DFT results

HSEsol run on tungsten molybdenum vanadium telluride (W2MoVTe8) [P3m1, No. 156] finished: magnetization M = 0.1 Bohr magnetons per atom